PdAuS2 (space group R-3m) was studied in DFT (r2SCAN), where its CIELAB lightness L* equals 71, its redness (a*) equals 3, its b* equals -1 and its CIELAB chroma equals 3.
Within r²SCAN+rVV10, Ca4Ru (space group Ibam) is found to have a CIELAB lightness L* of 79, a redness (a*) of 2, a b* of 5 and a CIELAB chroma of 5.
Within DFT (r2SCAN), cubic Ru₂Zr (space group Fd-3m) is found to have a CIELAB lightness L* of 89, a redness (a*) of -4, a b* of 4 and a CIELAB chroma of 5.
Within DFT (r2SCAN), tetragonal Ni₃Sn₄Y₂Zn (space group P-4m2) is found to have a CIELAB lightness L* of 74, a redness (a*) of 1, a b* of 2 and a CIELAB chroma of 2.
Within DFT (r2SCAN), Y2Mg (space group Cmcm) is found to have a CIELAB lightness L* of 80, a redness (a*) of -1, a b* of 0.00 and a CIELAB chroma of 1.
Within DFT (r2SCAN), tetragonal InIr₃Ti₂ (space group P4/mmm) is found to have a CIELAB lightness L* of 77, a redness (a*) of 1, a b* of 0.00 and a CIELAB chroma of 1.
Within DFT (r2SCAN), orthorhombic AlAu₃Cu₂ (space group Cmmm) is found to have a CIELAB lightness L* of 85, a redness (a*) of 8, a b* of 14 and a CIELAB chroma of 16.
Within DFT (r2SCAN), orthorhombic Cu₂Mg₆Zn (space group Immm) is found to have a CIELAB lightness L* of 94, a redness (a*) of 0.00, a b* of 0.00 and a CIELAB chroma of 1.